{"formula": "CsNa2SbSe4", "sg": "I-42m", "xc": "LDA", "remark": "doubtful", "electron effective mass [m_e]": 0.77}
{"formula": "VNi2Si2", "sg": "I4/mmm", "xc": "r2SCAN", "density of states within about 0.2 eV of the Fermi level [states/eV per atom]": 0.311, "spin polarisation near the Fermi level [%]": -55.56, "largest spin moment on one atom [μB]": 1.083}
{"formula": "Ta2V2WCr", "sg": "P4mm", "xc": "PET-OMat-S (machine-learned potential)", "formation energy [eV/atom]": 0.0}
{"formula": "YZrCu2Ga2", "sg": "P-6m2", "xc": "PBEsol", "remark": "without LO-TO splitting", "highest zone-center phonon [cm-1]": 237}